Formula	Case	Theory	Remark	Segregation energy from the same sort of site in bulk CoSi2 (negative if bound) (most stable site) [eV]
interstitial O at the Σ9 (221)[1-10] symmetric tilt grain boundary in fluorite CoSi2	areal solute density 0.79 atoms/nm²	r2SCAN	not checked against measurements	-1.18